DFT results

LiPd5Se (#123) by r2SCAN => magnetization M 0.0 μB per atom
PbLaLuS4 (Pnma) by r2SCAN => high-frequency dielectric constant ε∞ (r2SCAN) 7.28
Zr5Si3S (#193) by r2SCAN => mean atomic volume 18 A^3/atom
TiMoSi (#189) by r2SCAN => mean atomic volume 15 A^3/atom
YZn3P3 (P63/mmc) by r2SCAN => mean atomic volume 19 A^3/atom
NaAlSe2 (#140) by r2SCAN => ΔEf -1.2 eV/atom
KBiHf2O6 (#8) by r2SCAN => theoretical band gap 3.6 eV
NaWO3(OH)·H2O (P21) by r2SCAN+rVV10 => mean atomic volume 10 A^3/atom